{"compound": "free-standing (101) slab of tetragonal (P42/nmc) Hf0.5Zr0.5O2 with 6 cation layers", "system": "indexed on a 3.6 × 3.6 × 5.2 Å cell, Hf and Zr in alternate planes, with 2 H2O taken up on each face, doped with 1 La for Hf and 1 interstitial H per 45 Å² cell, dopants in the middle layers", "method": "LDA on r2SCAN+rVV10 geometries", "remark": "not checked against measurements; sensitive to the arrangement of H; its sign can depend on which middle layer the dopants took", "change on doping in the vacuum-level step (face with the higher vacuum level before doping minus face with the lower vacuum level before doping) [eV]": 0.64}
{"compound": "unsupported 6-cation-layer (001) slab cleaved from ferroelectric o-ZrO2 (Pca21)", "system": "polar axis ∥ c, per 1×2 cell of 53 Å²: 2 OH⁻ on the positive face, 2 H⁺ on the negative face, 2 Ga-for-Zr substitutions, 1 O vacancy, with Ga in the surface cation layer at the positive end of the polarization", "method": "r2SCAN+rVV10", "remark": "not checked against measurements; includes a lasting rearrangement of the host; sensitive to the arrangement of H", "change on doping in the vacuum-level step (polarization's positive face minus polarization's negative face) [eV]": -0.30}
{"compound": "unsupported 6-cation-layer (001) slab cleaved from ferroelectric o-ZrO2 (Pca21)", "system": "polar axis ∥ c, per 1×2 cell of 53 Å²: 2 OH⁻ on the positive face, 2 H⁺ on the negative face, 1 Mg-for-Zr substitutions, 1 O vacancy, with Mg in the surface cation layer at the positive end of the polarization", "method": "PBEsol on r2SCAN+rVV10 geometries", "remark": "not checked against measurements; the doped film is only metastable; includes a lasting rearrangement of the host; sensitive to the arrangement of H", "change on doping in the vacuum-level step (polarization's positive face minus polarization's negative face) [eV]": -0.28}
{"compound": "free-standing wurtzite (P6_3mc) ZnO(0001) slab with 7 cation layers", "system": "2 × 2, OH⁻ and H⁺ adsorbed on the positive and negative faces respectively, 2 of each per cell, 1 Ca for Zn per 36 Å² cell in the middle layers", "method": "r2SCAN on r2SCAN+rVV10 geometries", "remark": "not checked against measurements; sensitive to the arrangement of H; its sign can depend on which middle layer the dopants took", "change on doping in the vacuum-level step (polarization's positive face minus polarization's negative face) [eV]": -0.19}
{"compound": "a free-standing (001) film of 6 cation layers cut from polar orthorhombic (Pca21) Hf0.5Zr0.5O2", "system": "polar axis c, Hf and Zr in alternate planes, 1×2 cell, with 2 × (OH⁻ added on the positive face and H⁺ added on the negative face), doped with 1 Be for Hf and 1 O vacancy per 53 Å² cell, dopants in the outermost cation layer at the polarization's negative face", "method": "r2SCAN+rVV10", "remark": "not checked against measurements; includes a lasting rearrangement of the host; sensitive to the arrangement of H", "change on doping in the vacuum-level step (polarization's positive face minus polarization's negative face) [eV]": -0.30}
{"compound": "unsupported 6-cation-layer (001) slab cleaved from ferroelectric o-ZrO2 (Pca21)", "system": "c-axis polar slab, 1×2 periodicity, 2 × (OH⁻ on the positive, H⁺ on the negative face), 1 Al_Zr and 1 F_O per 53 Å² cell, dopants in the top cation layer of the P+ surface", "method": "r2SCAN on r2SCAN+rVV10 geometries", "remark": "not checked against measurements; sensitive to the arrangement of H", "change on doping in the vacuum-level step (polarization's positive face minus polarization's negative face) [eV]": -0.09}
{"compound": "a free-standing (0001) film of 7 cation layers cut from wurtzite (P63mc) ZnO", "system": "2×2 cell, with 2 × (OH⁻ added on the positive face and H⁺ added on the negative face), doped with 1 Ga for Zn and 1 N for O per 36 Å² cell, dopants in the outermost cation layer at the polarization's positive face", "method": "LDA on r2SCAN+rVV10 geometries", "remark": "not checked against measurements; sensitive to the arrangement of H", "change on doping in the vacuum-level step (polarization's positive face minus polarization's negative face) [eV]": 1.00}
{"compound": "a free-standing (111) film of 6 cation layers cut from polar orthorhombic (Pca21) Hf0.5Zr0.5O2", "system": "polar axis c, Hf and Zr in alternate planes, 1×2 cell, with 2 × (OH⁻ added on the positive face and H⁺ added on the negative face), doped with 2 Y for Hf and 1 O vacancy per 91 Å² cell, dopants in the outermost cation layer at the polarization's positive face", "method": "r2SCAN+rVV10", "remark": "not checked against measurements; includes a lasting rearrangement of the host; sensitive to the arrangement of H", "change on doping in the vacuum-level step (polarization's positive face minus polarization's negative face) [eV]": -0.23}